DFT results

Crystal	Space group	System	Functional	Remark	VBM depth below vacuum [eV]
MgHfAs2	R-3m, No. 166	(10-10) face, 5.5 Å slab	TM	-	4.1
SnSiGe2	Imm2	(110) surface, 11.8 Å film, hydrogen-capped	TASK	-	4.6
CaZnAs	C2/m, No. 12	(010) face, 8.4 Å slab	HSE06	-	3.5
Li2SrAsH	Cmcm, No. 63	(100) face, 6.3 Å slab	SG4	-	3.8
Sc2MoO6	P42/mnm	(001) surface, 9.3 Å film	HISS	-	5.9
WMo2S5Te	Cm, No. 8	2D sheet, 3-layer-thick film	HSE12s	doubtful	3.9
HfMoO4	I41/amd	(110) surface, 3.5 Å film	r²SCAN+D3(BJ)-ATM	-	3.9
SrCaNI	R-3m, No. 166	(11-20) face, 3.9 Å slab	HSE06	-	3.7
Ga3PAs2	Cmc21, No. 36	(110) face, 11.6 Å slab	r²SCAN	-	5.3
CdSnAsSb	Cc	(010) surface, 4.5 Å film	HSE06	-	5.4
YAlCO	P63mc, No. 186	(11-20) face, 5.1 Å slab	BEEF-vdW	-	3.7
MoSTe	-	sheet	r²SCAN	-	5.3
ordered Mg0.75Zn0.25O	Imm2, No. 44	(100) face, 5.2 Å slab	mBEEF	-	5.5
ordered Hf0.5Zr0.5S2	-	2D sheet	sX-LDA	-	7.1
Ba2ThCu2S5	C2/m, No. 12	(010) face, 4.1 Å slab	HSE06	-	4.8
InGaSeTe	P63mc, No. 186	2D sheet, 3-layer-thick film	HISS+SOC	doubtful	6.2
GeSbTe3	R-3, No. 148	2D sheet, thickness 1 layer	rVV10	-	5.1
Zn2CdTe3	Cmc21, No. 36	(100) face, 6.6 Å slab	HISS	-	6.4
Hf2ZrS4Te2	C2/m, No. 12	2D sheet, thickness 1 layer	rev-vdW-DF2	-	5.1
CdAl4As4Se	R3m, No. 160	(11-20) face, 8.1 Å slab	HSE06	-	5.9
ULa2O6	P-3m1, No. 164	(11-20) face, 3.9 Å slab	r²SCAN	-	5.4
SrBeSbH	P3m1, No. 156	(11-20) face, 4.2 Å slab	LDA	-	4.5
Al2SbBi	I-42d, No. 122	(110) face, 13.3 Å slab	r²SCAN	-	4.8
FeSeO	P21/c, No. 14	(010) face, 5.2 Å slab	r²SCAN	doubtful	5.4